DFT results

Task: estimate the r2SCAN meta-GGA result for Hf3Zr3AlSb2 (space group P-62m).
Answer: 5d orbital population per Hf atom (occupied states) 3.1, centroid of the occupied Hf 5d PDOS (E$_F$ = 0) -1.70 eV, 4d orbital population per Zr atom (occupied states) 3.1, centroid of the occupied Zr 4d PDOS (E$_F$ = 0) -1.66 eV, 3p orbital population per Al atom (occupied states) 2.4 and centroid of the occupied Al 3p PDOS (E$_F$ = 0) -2.22 eV

Q: What does r2SCAN meta-GGA give for Ge1 Ir1 Ti1 (space group P-6m2)?
A: The nearest-neighbour bond length d(Ir–Ge) is 2.45 angstrom and the nearest-neighbour bond length d(Ti–Ir) is 2.85 angstrom.

Task: estimate the r2SCAN meta-GGA result for Ba2 Cl4 Cu4 O11 Te4 (space group P-1).
Answer: electron DOS effective mass 7.7 m_0, effective density of states at the conduction band edge at 300 K 5.4e+20 cm^-3, energy of the next same-spin conduction band above the lowest conduction band 0.00 eV, hole effective mass m$_p$* 36 m_0, hole DOS effective mass 12 m_0 and effective density of states in the valence band at 300 K 9.9e+20 cm^-3

Task: estimate the r2SCAN+rVV10 result for Li2AgBr3 (space group Imm2).
Answer: electron effective mass m* 0.40 m_0

Task: estimate the r2SCAN meta-GGA result for Cr1 Na2 Pu1 S4 (space group P2/m).
Answer: nearest-neighbour bond length d(Cr–S) 2.54 angstrom, nearest-neighbour bond length d(Pu–S) 2.72 angstrom and nearest-neighbour bond length d(Na–S) 2.79 angstrom

Q: What does r2SCAN+rVV10 give for C$_{26}$H$_{26}$O$_8$ (space group P-1)?
A: The nearest-neighbour bond length d(H–O) is 0.98 angstrom, the nearest-neighbour bond length d(C–H) is 1.08 angstrom, the nearest-neighbour bond length d(C–O) is 1.22 angstrom and the shortest C–C distance is 1.39 angstrom.

Q: What does r2SCAN meta-GGA give for Cr1 Hf1 Ta1 (space group Imma)?
A: The volume per atom is 17.9 A^3/atom.

Q: What does r2SCAN+rVV10 give for Au1 Ba2 Se1 (space group Cmcm)?
A: The plasma energy ħω_p is 2.62 eV, the √⟨v_F²⟩ is 3.67 ×10⁵ m/s, the ρ$_{0λ}$ product is 29.8 ×10⁻¹⁶ Ω m², the minimum plasma energy ħω_p is 0.95 eV, the maximum plasma frequency is 3.36 eV and the resistivity–mean free path product along the best axis is 19.5 ×10⁻¹⁶ Ω m².

Task: estimate the r2SCAN+rVV10 result for Bi1 Cs1 Se2 (space group R3m).
Answer: formation energy from the elements -0.92 eV per atom

Q: What does r2SCAN meta-GGA give for Ru2 Sc1 Zr1 (space group P4/mmm)?
A: The elastic stiffness constant C$_{11}$ is 336 GPa, the elastic stiffness constant C$_{12}$ is 96.1 GPa, the elastic stiffness constant C$_{13}$ is 92.9 GPa, the elastic stiffness constant C$_{33}$ is 324 GPa, the elastic stiffness constant C$_{44}$ is 62.7 GPa and the elastic stiffness constant C$_{66}$ is 68.5 GPa.

Task: estimate the r2SCAN+rVV10 result for ordered Cs$_{0.5}$Rb$_{0.5}$S (space group Pnma).
Answer: electron effective mass m* 0.67 m_0

Task: estimate the HSE06 hybrid DFT result for Cr1 O8 P2 Ra1 (space group C2/m).
Answer: magnitude of the largest Cr magnetic moment within atomic spheres 1.72 μB

Q: What does r2SCAN meta-GGA give for Hf1 N6 Sc3 Ti2 (space group C2/m)?
A: The ε$_2$^inter(3 eV) is 3.0 and the ε$_2$^inter(5 eV) is 5.9.

Task: estimate the r2SCAN+rVV10 result for C12H15BrN2O2 (space group P21/m).
Answer: volume per atom 8.6 A^3/atom

Task: estimate the r2SCAN+rVV10 result for C$_{13}$H$_{16}$ClCuN$_3$O$_3$ (space group P-1).
Answer: electron DOS effective mass 22 m_0, effective density of states at the conduction band edge at 300 K 2.6e+21 cm^-3, energy of the next same-spin conduction band above the lowest conduction band 1.51 eV, hole effective mass m$_p$* 19 m_0, hole DOS effective mass 7.8 m_0 and effective density of states in the valence band at 300 K 5.5e+20 cm^-3

Q: What does r2SCAN meta-GGA give for Er1 H3 O3 (space group P6$_3$/m)?
A: The electron DOS effective mass is 0.57 m_0, the effective density of states at the conduction band edge at 300 K is 1.1e+19 cm^-3, the energy separation between the two lowest conduction bands is 1.97 eV, the hole effective mass m$_p$* is 1.2 m_0, the hole DOS effective mass is 1.4 m_0 and the effective density of states in the valence band at 300 K is 4.1e+19 cm^-3.

Q: What does r2SCAN+U shifted to the HSE06 gap give for Nb1 O6 V2 (space group P1)?
A: The calculated offset of the absorption onset above the band gap is 0.04 eV, the optical absorption edge at 10 μm⁻¹ (direct transitions only) is 2.57 eV, the 589 nm absorption coefficient due to k-conserving transitions is 0.00 per μm and the ideal solar conversion efficiency of a 0.5 micron thick PV cell without phonon-assisted absorption is 13.3 %.

Q: What does r2SCAN+rVV10 shifted to the HSE06 gap give for Cs3Tb2Br9 (space group R-3c)?
A: The index of refraction at 589 nm for light polarized perpendicular to the c-axis is 1.86 and the refractive index n$_c$ at 589 nm is 1.83.

Q: What does r2SCAN meta-GGA give for Ba4 Ga2 O7 (space group P2$_1$/c)?
A: The hole effective mass at 25° from [10−1] is 4.7 m_0, the hole effective mass along [010] is 9.6 m_0 and the hole effective mass at 21° from [101] is 17 m_0.

Q: What does r2SCAN meta-GGA give for Eu1 Ge2 O7 Th1 (space group C2)?
A: The N_2p(E$_F$) of O in states/(eV·O atom) is 0.001.

Task: estimate the r2SCAN+rVV10 result for S2 Se1 Sr6 Te3 (space group C2/m).
Answer: 5s orbital population per Te atom (occupied states) 1.8, mean energy of the filled tellurium 5s states measured from the valence band edge -9.69 eV, 5p orbital population per Te atom (occupied states) 5.4, mean energy of the filled tellurium 5p states measured from the valence band edge -1.24 eV, 4p orbital population per Se atom (occupied states) 5.4 and mean energy of the filled selenium 4p states measured from the valence band edge -1.82 eV

Task: estimate the r2SCAN+U result for Mn2 O5 Tb1 (space group Pbam).
Answer: incompressibility 178 GPa

Task: estimate the HSE06 hybrid DFT result for C28H24Co2N6O12 (space group P-1).
Answer: calculated E$_{gap}$ 3.61 eV

Q: What does r2SCAN meta-GGA give for Ca1 Cu2 Ga2 Mg1 (space group P-3m1)?
A: The bare conduction-electron plasma energy E$_p$ is 5.85 eV, the minimum unscreened ħω_p over polarizations is 2.94 eV, the lowest bulk plasmon energy is 12.99 eV, the Q$_{LSP}$ (−ε′/ε″) at 633 nm is 0.52, the solar energy absorption of an opaque layer is 34 % and the visible light transmittance of a 10 nm film is 31 %.